WMoS4, free-standing 2D crystal, uniaxial Δa/a0 = +0.8%, with a the shortest lattice vector by HSE06@PBE => E_vac − E_CBM 3.6 eV